ordered Hf$_{0.5}$Zr$_{0.5}$O$_2$ [#65], Re atom occupying a Hf lattice site (Re$_\text{Hf}$)
functional: HSE
d$_{min}$(Re–O), q = 0: 2.04 angstrom
Re off-site displacement, q = 0: 0.00 angstrom
d$_{min}$(Re–O), q = -1: 2.06 angstrom
Re off-site displacement, q = -1: 0.00 angstrom
d$_{min}$(Re–O), q = -2: 2.05 angstrom
Re off-site displacement, q = -2: 0.16 angstrom